Simulation summary

monoclinic SiB5C [Cm] by r²SCANh => calculated least direct gap 3.60 eV, density 2.65 g/cm³, energy above competing phases 81 meV/atom
triclinic Lu4O5 [P-1] by r²SCAN => density 9.29 g/cm³, energy above competing phases 62 meV/atom, cohesive energy 7.01 eV/atom